First-principles data

| Formula | Space group | System | Theory | Remark | Result |
|---|---|---|---|---|---|
| 4H-SiC | - | chlorine incorporated on the carbon sublattice neighboring beryllium incorporated on the silicon sublattice, 4H polytype, C(h) and Si(k) sites, q = 0, S = 1/2, ~C1 | HSE06 | - | total beryllium spin population 0.00 electrons; total carbon spin population 0.28 electrons; total chlorine spin population 0.02 electrons; total silicon spin population 0.70 electrons |
| beta-Ga2O3 | C2/m | beryllium incorporated on the gallium sublattice, q = +1, S = 1, 4-coordinate Ga site, mean Ga–O distance 1.84 Å, near-C1 symmetry | PBEsol on HSE06 geometries | a lower, rearranged state exists | total beryllium spin population -0.01 electrons; total gallium spin population -0.03 electrons; total oxygen spin population 2.04 electrons |
| C | Fd-3m | nitrogen at a substitutional site neighboring beryllium at a substitutional site, spin-1/2 center with charge 0, near-Cs symmetry | r²SCAN on HSE06 geometries | - | total beryllium spin population 0.10 electrons; total carbon spin population 0.90 electrons; total nitrogen spin population 0.00 electrons |